Calculated properties

formula & symmetry & method & remark & ΔE$_f$ [eV/atom] \\
\hline
K$_2$NaSbO$_4$ & I-4, #82 & RPA@r²SCAN & - & -1.77 \\
NbAs$_2$ & P6$_4$22, #181 & r2SCAN & - & -0.26 \\
AgCuHgSnS$_4$ & I-4, #82 & MS1 & doubtful: it includes the strain energy of another functional's geometry & -0.23 \\
YPt$_2$Al & R-3m, #166 & PBEsol & - & -1.09 \\
Ba$_2$HFCl$_2$ & P-4m2, #115 & SevenNet-l3i5+D3(BJ) (machine-learned potential) & - & -2.57 \\
Li$_4$AuI$_2$Cl & P2/m, #10 & r2SCAN & - & -1.25 \\
Sr$_2$AuAl & R3m, #160 & r²SCAN+D3(BJ)-ATM+SOC & - & -0.52 \\
RbAg2H2F & I4/mmm & TM & - & -0.40 \\
Zr$_4$PdAg & I422, #97 & r²SCAN+SOC & - & -0.23 \\
PtPdAgSb & F-43m, #216 & HSE06 & - & -0.36 \\
CaPt$_2$B$_2$C & I4/mmm, #139 & r2SCAN & - & -0.61 \\
Cu$_5$Al & Cmmm, #65 & PBEsol & - & -0.13 \\
TiRuGa & Imma, #74 & r²SCAN+SOC & - & -0.42 \\
In$_4$P$_2$BiSb & P-4m2, #115 & PBEsol & - & -0.04 \\
VWIr$_2$ & Cmmm, #65 & optB86b-vdW & - & -0.39 \\
InGaAlN$_3$ & Cm, #8 & PBEsol & - & -0.65 \\
SrGeN2O8 & C2/m & MACE-MPA-0 (machine-learned potential) & - & -0.93 \\
Cu$_5$ZnSe & P4/mmm, #123 & PBEsol & - & 0.00 \\
Sn$_2$BiSbTe$_5$ & R3m, #160 & r²SCAN+rVV10 & - & -0.22 \\
YCuAs & P-6m2, #187 & PBEsol & - & -0.95 \\
PbCd$_3$Se$_2$S$_2$ & C2, #5 & PBEsol & - & -0.51 \\
CaGa$_2$Sb$_2$O$_7$ & R32, #155 & SevenNet-l3i5 (machine-learned potential) & - & -1.84 \\
ScGe$_2$SbSe$_5$ & P3m1, #156 & LDA & - & -0.65 \\
Hf$_2$TiZrN$_4$ & P2/m, #10 & PBEsol & - & -1.87 \\
BiSbSTeSe & Cm, #8 & r²SCAN+D3(BJ) & - & -0.32 \\
Sn$_2$HfSiO$_6$ & R3, #146 & PBEsol & doubtful: it includes the strain energy of another functional's geometry & -2.38 \\
Zr$_3$Zn$_2$In & P4/mmm, #123 & LDA & doubtful: it includes the strain energy of another functional's geometry & -0.32 \\
InRh$_2$Si & P4/mmm, #123 & optPBE-vdW & - & -0.51 \\
TiNb2WN4 & P3m1 & r²SCAN+SOC & - & -1.19 \\
CaZnAl & Imma, #74 & HSE06 & doubtful: it includes the strain energy of another functional's geometry & -0.28 \\
BaZrS$_3$ & Cmmm, #65 & MACE-MPA-0 (machine-learned potential) & - & -1.76 \\
Ge$_5$C & Imm2, #44 & HSE06 & - & 0.33 \\